DFT results

compound & symmetry & functional & remark & bulk over shear modulus & longitudinal sound speed [km/s] & transverse sound speed [km/s] & mean sound speed [km/s] & Debye temperature [K] & minimum lattice thermal conductivity [W/(m K)] \\
\hline
Sr$_5$Ti$_4$MoO$_{15}$ & Cmmm & r²SCAN+U & metallic, and in good metals electrons carry most of the heat & 1.63 & 7.97 & 4.63 & 5.13 & 665 & 1.8 \\
AgAlSiTe$_4$ & I$\bar{4}$ & r²SCAN+rVV10 & - & 1.83 & 3.39 & 1.91 & 2.12 & 203 & 0.41 \\
Ta$_4$Nb$_5$Au & P4/mmm & r2SCAN meta-GGA & metallic, and in good metals electrons carry most of the heat & 4.12 & 4.43 & 1.90 & 2.14 & 244 & 0.67 \\
Mg$_5$NiCu$_4$ & P4/mmm & r2SCAN meta-GGA & metallic, and in good metals electrons carry most of the heat & 2.01 & 5.24 & 2.87 & 3.20 & 387 & 1.0 \\
Sc$_4$IrCu$_2$Ga & R$\bar{3}$m & r2SCAN meta-GGA & metallic, and in good metals electrons carry most of the heat & 2.16 & 5.09 & 2.72 & 3.04 & 350 & 0.88 \\
CrCoSi & Pnma & r2SCAN meta-GGA & - & 1.35 & 7.22 & 4.41 & 4.87 & 634 & 1.7 \\
Ti$_3$Zn$_2$Sn & Cmmm & r2SCAN meta-GGA & metallic, and in good metals electrons carry most of the heat & 1.51 & 5.64 & 3.34 & 3.70 & 431 & 1.0 \\
KCr3(SO4)2(OH)6 & R-3m & r²SCAN+U & - & 1.32 & 6.08 & 3.73 & 4.12 & 569 & 1.6 \\